Computed values

With HISS, we obtain for a V_Ge center in the near-interface region of SiO2-on-Si0.75Ge0.25(110) with Si0.75Ge0.25 strained in plane to Si (at a depth of 6.8 Å in the Si0.75Ge0.25 from interface 1, with 1 Ge + 3 Si as nearest neighbors) (remark: one site in one model; a nearby site is lower; a lower state of another sort isn't counted; not converged with the cell's size; the same calculation in HSE06 missed its lab check) an effective correlation energy U (negative for negative-U behavior), charge state 0 of 0.70 eV.
Calculations on a freestanding 1.86 nm thick membrane with (110) surface orientation, made of RuSi (ruthenium monosilicide) [Pm-3m] (9-layer slab at 300 K, current in the [001] direction) with RPBE on rescaled r2SCAN geometries (remark: not checked against measurements) yield a ballistic conductance per unit width of 16.2 G₀/nm, a conductance per unit cross-section in the ballistic limit of 0.669 ×10¹⁵ S/m², a ballistic conductance per unit area normalised by its bulk value of 1.51 and a conductivity normalised by its bulk value at the same constant τ of 1.06.